First-principles data

With r2SCAN meta-GGA, we obtain for TlMg4In7S16 in P2/m a hydrogenic donor ionization energy E_D of 15.0 meV, an orbit radius of a donor electron in the hydrogenic model of 35.6 Å and a static dielectric constant for point-charge screening of 13.4.